Simulation summary

TaSe2, two-dimensional crystal | rev-vdW-DF2 | work function: 5.54 eV
HfSTe, sheet | GGA-PBEsol | work function: 5.27 eV
ReMoTe4, two-dimensional crystal | rSCAN | work function: 4.60 eV
W2NbS6, two-dimensional crystal | DFT-LDA | work function: 6.00 eV
MoNbS4, two-dimensional crystal | PW91 | work function: 6.07 eV
PtSn2VS8, two-dimensional crystal, biaxial strain ε∥ = -1.6% | DFT-LDA | work function: 5.99 eV
CuZnAsBr, sheet | GGA-PBE (remark: doubtful) | work function: 4.88 eV
GaAlAu2Se2Te2, two-dimensional crystal, in the unit cell of In2AlGaSe2Te2 | PBE+D3(BJ) (remark: doubtful) | work function: 4.86 eV
TaHfSe2Te2, two-dimensional crystal, uniaxial ε = +2% along the shortest lattice translation | GGA-PBE (remark: doubtful) | work function: 4.39 eV
CuMgCl4, two-dimensional crystal | GGA-PBEsol | work function: 6.83 eV
MoVSe4, sheet | GGA-PBE | work function: 5.42 eV
NbS2, two-dimensional crystal, biaxial strain ε∥ = +6% | revPBE | work function: 6.11 eV